{"formula": "α-Al2O3", "case": "carbon dopant on an aluminum site next to a magnesium dopant on an aluminum site, charge +3, spin 3/2, about C1 symmetry, nucleus: Al with 6 O at 1.83 to 2.02 Å, 2.02 Å from the atom with the most spin", "xc": "DFT-HSE06", "remark": "the ground state is unsure; the isotropic part lacks core polarization", "smallest-magnitude principal value of the ²⁷Al hyperfine tensor [MHz]": -11.0, "²⁷Al principal hyperfine constant Aii (middle in magnitude) [MHz]": -11.0, "largest-magnitude principal value of the ²⁷Al hyperfine tensor [MHz]": -11.5}
{"formula": "AlN", "case": "platinum dopant on an aluminum site, charge +2, spin 1/2, about Cs symmetry, nucleus: Al with 4 N at 1.85 to 1.94 Å, 2.97 Å from the atom with the most spin, mean of 2 alike", "xc": "DFT-HSE06", "remark": "the isotropic part lacks core polarization", "smallest-magnitude principal value of the ²⁷Al hyperfine tensor [MHz]": -4.25, "²⁷Al principal hyperfine constant Aii (middle in magnitude) [MHz]": -5.40, "largest-magnitude principal value of the ²⁷Al hyperfine tensor [MHz]": -5.55}